DFT results

With r2SCAN meta-GGA, we obtain for a (110)-oriented Pb₃SeSnTe₃ surface (P4/mmm, #123) (9.7 Å slab) (remark: doubtful: it includes the strain energy of another functional's geometry) a surface energy of 0.21 J/m2.

With r2SCAN meta-GGA, we obtain for a neutral Zn vacancy in MgZnO2 (C2/m) (48-atom cell) (remark: doubtful) a net spin moment of the cell of 2 μB.